Compound, Space group, System, Method, Result
Li2Ga, P6/mmm, -, DFT (r2SCAN), shear modulus 34 GPa; Young's modulus 77 GPa
Sc2Ta2W3Re2, P-3m1, (11-20) facet, r²SCAN+rVV10, surface energy 3.15 J/m²